Simulation summary

## AlMo$_2$Sc (F-43m)
DFT-HSE06 results
computed band gap: 0.00 eV

## NaCrF4 (P21/c)
DFT-HSE06 results
computed band gap: 5.08 eV

## GaAuAg$_2$ (P4/mmm)
DFT-r2SCAN results
computed band gap: 0.00 eV

## C$_3$H$_5$N$_5$O (P2$_1$/c)
DFT-HSE06 results
computed band gap: 4.85 eV